Rh₂IrPt₆ in P-1, triclinic | r2SCAN meta-GGA | states at the Fermi level: 1.38 per eV per atom
IrPdBi₆ in R-3, rhombohedral | r2SCAN+rVV10 | states at the Fermi level: 0.51 per eV per atom